{"formula": "WSSe", "sg": "#160", "xc": "RPBE", "remark": "doubtful: it includes the strain energy of another functional's geometry", "formation energy per atom [eV per atom]": -0.5}
{"formula": "ordered In1.5Ga0.5O3", "sg": "#148", "case": "12% unlike-species pairs, R-3 ordering", "xc": "DFT-PBE", "formation energy per atom [eV per atom]": -1.6}
{"formula": "ordered Ta0.75Nb0.25Ru", "sg": "#139", "xc": "SevenNet-l3i5 (machine-learned potential)", "formation energy per atom [eV per atom]": -0.3}
{"formula": "ordered AlAs0.25Sb0.75", "sg": "#215", "xc": "DFT-PBE", "formation energy per atom [eV per atom]": -0.2}
{"formula": "Sn2TaSe3Te3", "sg": "#156", "xc": "PBE+D3(BJ)", "formation energy per atom [eV per atom]": -0.3}
{"formula": "Fe2NiSn", "sg": "#40", "xc": "PET-OMat-S (machine-learned potential)", "formation energy per atom [eV per atom]": 0.0}
{"formula": "WCrP2I2", "sg": "#187", "xc": "PET-OMat-S (machine-learned potential)", "remark": "doubtful: it includes the strain energy of another functional's geometry", "formation energy per atom [eV per atom]": 0.4}
{"formula": "BC2N", "sg": "#25", "xc": "PET-OMat-S (machine-learned potential)", "formation energy per atom [eV per atom]": -0.2}
{"formula": "Cs4HFCl2", "sg": "#65", "xc": "WC", "formation energy per atom [eV per atom]": -1.9}
{"formula": "LiAuO", "sg": "#70", "xc": "DFT-PBE", "formation energy per atom [eV per atom]": -0.9}
{"formula": "MoW3Te8", "sg": "Imm2", "xc": "DFT-r2SCAN", "remark": "doubtful: it includes the strain energy of another functional's geometry", "formation energy per atom [eV per atom]": -0.1}
{"formula": "TaNbW2Te8", "sg": "P-6m2", "xc": "rev-vdW-DF2", "formation energy per atom [eV per atom]": -0.2}
{"formula": "ZrPdGeSi", "sg": "#6", "xc": "DFT-PBEsol", "formation energy per atom [eV per atom]": -0.5}
{"formula": "ordered W0.375Mo0.625N", "sg": "#8", "xc": "DFT-PBEsol", "formation energy per atom [eV per atom]": -0.6}
{"formula": "WTiS3Se", "sg": "#156", "xc": "DFT-PBEsol", "remark": "doubtful: it includes the strain energy of another functional's geometry", "formation energy per atom [eV per atom]": -0.9}
{"formula": "ordered Hf0.5Ti0.5Cr2", "sg": "#164", "xc": "DFT-PBE", "formation energy per atom [eV per atom]": -0.1}
{"formula": "FeMnPtNi", "sg": "#47", "xc": "DFT-PBEsol", "remark": "not the ground state", "formation energy per atom [eV per atom]": -0.1}
{"formula": "InGaAsBi", "sg": "Pmm2", "xc": "PET-MAD-S 1.6 (machine-learned potential)", "formation energy per atom [eV per atom]": -0.2}
{"formula": "W2HfSnSe8", "sg": "#12", "xc": "DFT-PBEsol", "formation energy per atom [eV per atom]": -0.5}
{"formula": "ZrMoN2", "sg": "#164", "xc": "DFT (LDA)", "formation energy per atom [eV per atom]": -1.3}
{"formula": "LiScZr2O6", "sg": "C2/m", "xc": "MACE-MPA-0 (machine-learned potential)", "formation energy per atom [eV per atom]": -3.2}
{"formula": "NbSSe", "sg": "#187", "xc": "PBE+D3(BJ)", "formation energy per atom [eV per atom]": -1.0}
{"formula": "Sr3Ti2SnO9", "sg": "P4/mmm", "xc": "DFT-PBE", "formation energy per atom [eV per atom]": -2.8}
{"formula": "clinocervantite (SbO2)", "xc": "SevenNet-0 (machine-learned potential)", "formation energy per atom [eV per atom]": -1.4, "experiment": "Sb2O4 (phase not stated): formation enthalpy = -907.5 kJ/mol, or -1.568 eV/atom (298 K)"}
{"formula": "HfN", "sg": "P-6m2", "xc": "DFT-PBE", "remark": "doubtful", "formation energy per atom [eV per atom]": -1.3, "experiment": "HfN (Fm-3m): formation enthalpy = -371 kJ/mol"}
{"formula": "CaBAs", "sg": "#12", "xc": "DFT-r2SCAN", "formation energy per atom [eV per atom]": 0.2}
{"formula": "Hf2CSe2", "sg": "#139", "xc": "MACE-MPA-0 (machine-learned potential)", "remark": "doubtful: it includes the strain energy of another functional's geometry", "formation energy per atom [eV per atom]": -0.8}
{"formula": "Pb3CdSn2Se6", "sg": "#65", "xc": "DFT-PBEsol", "formation energy per atom [eV per atom]": -0.5}
{"formula": "Cr2CN", "sg": "#166", "case": "FM state", "xc": "DFT-r2SCAN", "remark": "doubtful: it includes the strain energy of another functional's geometry", "formation energy per atom [eV per atom]": -0.3}
{"formula": "CoNi2Si6", "sg": "#139", "xc": "DFT-PBEsol", "formation energy per atom [eV per atom]": -0.5}
{"formula": "LuScNi4O8", "sg": "C2/m", "xc": "DFT-PBE", "remark": "doubtful: it includes the strain energy of another functional's geometry", "formation energy per atom [eV per atom]": -1.7}
{"formula": "TiSiO4", "sg": "#30", "xc": "SevenNet-l3i5 (machine-learned potential)", "formation energy per atom [eV per atom]": -2.8}